Computed values

## oxygen interstitial close to the amorphous HfO₂/amorphous Al₂O₃ interface, 1.5 Å deep in the amorphous Al₂O₃ measured from interface #1, number of bonds: 2 to O for charge +2 e, 2 to Al and 1 to Hf for charge -2 e
DFT-r2SCAN results
remark: one site in one model; one charge is only metastable; the glass itself may hold the carrier; the same calculation in HSE06 missed its lab check
defect level (+1/0) above EV of a-HfO₂: -0.68 eV

## an O vacancy with added 2 H near the interface of amorphous HfO2 on amorphous SiO2, 5.5 Å into the amorphous HfO2 from interface 1
TASK results
remark: one site in one model; the same calculation in HSE06 missed its lab check
defect level (+2/0) above EV of a-HfO₂: 3.23 eV